DFT results

compound  system  functional  remark  result
aqueous cleavage of the Si-O bond of Si(CH3)2(OSi(CH3)3)-OSi(CH3)3 by OH⁻  3 additional explicit water molecules, 1 M etchant, associative mechanism  LC-ωPBE-D3(BJ)/SMD//B3LYP-D4  this method missed its lab check  Gibbs free energy of association of the separated reactants into the reactant complex at 25 °C 33.2 kJ mol⁻¹; ΔG of the adduct intermediate with respect to the separate reactants at 25 °C 91.9 kJ mol⁻¹; Gibbs energy at 25 °C of the second transition state, where the silicon–oxygen bond breaks, referenced to infinitely separated reactants 102.5 kJ mol⁻¹; product-complex free energy at 25 °C, referenced to the free reactants 18.6 kJ mol⁻¹
the aqueous cleavage of the Si-N bond of Si(NH2)2(OH)-NHSiH3 (a cluster model of silicon nitride) by H2SO4  3 further explicit waters, etchant at 1 mol/L, its parts already together, associative path  LC-ωPBE-D3(BJ)/SMD//B3LYP-D4  this method missed its lab check  Gibbs free energy of association of the separated reactants into the reactant complex at 25 °C -33.0 kJ mol⁻¹; relative Gibbs energy of TS1 (Si-O bond forming and H transfer, 25 °C, separated reactants taken as zero) -22.3 kJ mol⁻¹; Gibbs energy change from the separated reactants to the first intermediate (adduct) at 25 °C -85.6 kJ mol⁻¹; ΔG$_{TS2}$ relative to the free reactants (Si-O bond forming, T = 25 °C) -57.7 kJ mol⁻¹; free energy of intermediate 2 (an adduct) with respect to the isolated reactants at 25 °C -75.5 kJ mol⁻¹; G$_{rel}$ of the 3rd TS (Si–O bond scission with H transfer, T = 25 °C, zero at isolated reactants) -62.7 kJ mol⁻¹